interstitial O in amorphous InGaZnO4 (cooled at 270 K/ps), at a site where it rests at charge 0 as a peroxide ion, with O bonded to In at 2.17 Å, In at 2.23 Å, In at 2.24 Å, and O bonded to Ga at 1.90 Å, In at 2.25 Å
functional: HSE06 (relaxed in HSE06)
remark: a learned potential made the glass; not checked against measurements, and a related check on crystals missed; the RPA puts such levels lower in energy; one site in one model
charge-state transition level (2−/0) under the CBM: 1.09 eV